{"compound": "anatase-type O2Zr", "method": "GGA-PBEsol", "energy relative to the fluorite structure [meV/atom]": 3.46}
{"compound": "rutile HfO2", "method": "TPSS", "remark": "doubtful: it includes the strain energy of another functional's geometry", "energy relative to the fluorite structure [meV/atom]": -22.13}